DFT results

alpha-quartz SiO2, substitutional N impurity at the O site neighboring a substitutional S impurity at the O site (N_O–S_O), charge 0, spin 1/2, about C1 symmetry, nucleus: S with 2 Si at 2.09 Å, part of the defect, 2.78 Å from the atom with the most spin; PBEsol on HSE06 geometries; e²Qq/h of ³³S -14.4 MHz; Voronoi atomic spin population ρ 0.231 electrons
Al3 Ru2 (I4/mmm), freestanding 0.44 nm (110) film, 2-atomic-layer film with current flowing along [1-10] at 300 K; PBEsol + non-self-consistent spin-orbit coupling on rescaled r2SCAN geometries (remark: not checked against measurements; functionals differ widely on its moments); Sharvin conductance per width GSh/W at a Fermi-level offset of -0.2 eV 5.62 G₀/nm; Sharvin conductance per width GSh/W at a Fermi-level offset of -0.1 eV 5.51 G₀/nm; Sharvin conductance per width GSh/W at a Fermi-level offset of +0.1 eV 4.28 G₀/nm; Sharvin conductance per width GSh/W at a Fermi-level offset of +0.2 eV 4.36 G₀/nm